{"formula": "rhombohedral Cs2AuCl (cesium gold chloride)", "sg": "R-3m", "xc": "r²SCAN", "electron effective mass [electron masses]": 0.47}
{"formula": "tetragonal ZnNa2SiSe4", "sg": "I-42m", "xc": "N12", "lowest optical phonon at the zone centre (negative if imaginary) [cm⁻¹]": 62.49, "mean electronic relative permittivity": 5.938, "long-wavelength refractive index (mean over directions)": 2.437, "birefringence (extraordinary less ordinary index)": 0.299}
{"formula": "orthorhombic LiAuO2 (lithium gold oxide)", "sg": "Cmcm", "xc": "AM05", "electron effective mass [electron masses]": 0.88}
{"formula": "cubic Pt6CuSb (platinum copper antimonide)", "sg": "Fm-3m", "xc": "r2SCAN+D3(BJ)", "formation energy [eV per atom]": -0.17}
{"formula": "cubic MgInGa4S8 (magnesium indium gallium sulfide)", "sg": "F-43m", "case": "-1% strain applied along the [111] axis", "xc": "HSE", "density of states within about 0.4 eV of the Fermi level [states/eV per atom]": 0.162, "energy relative to the unstrained cell [meV/atom]": 0.584, "uniaxial stress, positive in tension [GPa]": -0.944}
{"formula": "tetragonal Ca2VO4 (calcium vanadium oxide)", "sg": "I4/mmm", "case": "at the lattice parameters of Sr2VO4", "xc": "TM", "calculated band gap [eV]": 0.00}
{"formula": "tetragonal intermetallic BaZn2Al2", "sg": "P4/mmm", "xc": "r²SCAN", "remark": "without LO-TO splitting", "highest zone-center phonon [cm⁻¹]": 255}
{"formula": "orthorhombic Fe2YLaGe2Si4", "sg": "Amm2", "case": "at the lattice parameters of LaYRu2Ge2Si4", "xc": "r²SCAN", "mean distance to the nearest neighbour [Å]": 2.441, "mean distance from the Fe site to its 5 nearest neighbours [Å]": 2.291}
{"formula": "tetragonal intermetallic MgSc2Ru", "sg": "P4/mmm", "xc": "MACE-MPA-0 (machine-learned potential)", "volume [Å³ per atom]": 20.0}
{"formula": "orthorhombic PbGe3Si6", "sg": "Imm2", "xc": "PET-OMAD-S (machine-learned potential)", "bulk modulus [GPa]": 71}
{"formula": "trigonal Al3Ga3Sb4As2", "sg": "P3m1", "xc": "WC", "formation energy [eV per atom]": -0.19}
{"formula": "trigonal RaCd2Sb2 (radium cadmium antimonide)", "sg": "P-3m1", "case": "at 2 GPa", "xc": "r²SCAN", "lowest optical phonon at the zone centre (negative if imaginary) [cm⁻¹]": 41.70}